{"formula": "CrMo2N3", "sg": "Cmc21", "xc": "PBEsol", "N(E) within ~0.4 eV of E_F [states/eV per atom]": 0.624}
{"formula": "hexagonal LaH3O3", "sg": "P63/m", "xc": "HSEsol", "computed minimum direct band gap [eV]": 5.197}